DFT results

[r²SCAN with HSE06's shift] amorphous As43Sb18Se39 (remark: a learned potential made the glass): real part of the refractive index at 1550 nm = 3.567
[r²SCAN with HSE06's shift] amorphous Ge31Sb12Se57 (remark: a learned potential made the glass): real part of the refractive index at 1550 nm = 3.107
[r²SCAN with HSE06's shift] amorphous As24Ge39Se37 (remark: a learned potential made the glass): real part of the refractive index at 1550 nm = 3.919
[r²SCAN with HSE06's shift] amorphous As23Ge14S40Se23 (remark: a learned potential made the glass): real part of the refractive index at 1550 nm = 2.333
[r²SCAN with HSE06's shift] amorphous Ge39S22Sb12Se27 (remark: a learned potential made the glass): real part of the refractive index at 1550 nm = 3.506
[r²SCAN with HSE06's shift] amorphous Ga14Ge29Te57 (remark: a learned potential made the glass): real part of the refractive index at 1550 nm = 4.105
[r²SCAN with HSE06's shift] amorphous Ge17In12Te71 (remark: a learned potential made the glass): real part of the refractive index at 1550 nm = 4.373
[r²SCAN with HSE06's shift] amorphous Ge33S23Se44 (remark: a learned potential made the glass): real part of the refractive index at 1550 nm = 2.310